Simulation summary

Compound	Space group	Theory	V/N [Å³/atom]
Hg4 Mg3 Se2 Te5	No. 160	DFT (r2SCAN)	32.6
Li2 Se1 Ta2 Te3	No. 156	r2SCAN0	21.0
Ga6 Pt1 Sr1	No. 123	rSCAN	19.5
Mg2Pt4B	Cmmm	PET-OMAD-S (machine-learned potential)	14.7